DFT results

## AuCu3-type ScGa3
r2SCAN results
density of electronic states g(E) within roughly 0.4 eV on either side of the Fermi level: 0.364 states/eV per atom
frequency of the highest optical mode at Γ in the computed cell: 264.2 cm⁻¹

## orthorhombic AgTiSnS4 (Imma), uniaxially strained by -2% along [001]
LDA results
density of electronic states g(E) within roughly 0.4 eV on either side of the Fermi level: 0.331 states/eV per atom

## tetragonal CrPt12Zn3 (P4/mmm), (001) biaxial strain, ε = -1%
LDA (VWN) results
density of electronic states g(E) within roughly 0.4 eV on either side of the Fermi level: 0.838 states/eV per atom
spin polarization near the Fermi level: 17.10 %
maximum local spin moment: 2.168 μB

## monoclinic Co3Ni3Ge2Si4 (Pm), under +1.12% shear between [100] and [010]
PBEsol results
density of electronic states g(E) within roughly 0.4 eV on either side of the Fermi level: 0.535 states/eV per atom
ΔE vs. the undeformed cell: 0.551 meV per atom
shear stress τ: 1.356 GPa

## trigonal FeMnCo2Ni8 (P-31m)
PBEsol results
density of electronic states g(E) within roughly 0.4 eV on either side of the Fermi level: 1.223 states/eV per atom
spin polarization near the Fermi level: -36.36 %
maximum local spin moment: 2.735 μB

## orthorhombic V2TiReS8 (Pmm2)
HSE06+D3(BJ) results
density of electronic states g(E) within roughly 0.4 eV on either side of the Fermi level: 0.088 states/eV per atom
spin polarization near the Fermi level: 43.55 %
maximum local spin moment: 0.940 μB

## triclinic Hf4NbMoSe6Te6 (P1)
MS0 results
density of electronic states g(E) within roughly 0.4 eV on either side of the Fermi level: 0.320 states/eV per atom
spin polarization near the Fermi level: 3.33 %
maximum local spin moment: 1.038 μB

## TaWMo2S8 (Cm), -3.6% biaxial strain in the (100) plane, other dimensions held
MS1 results
density of electronic states g(E) within roughly 0.4 eV on either side of the Fermi level: 0.282 states/eV per atom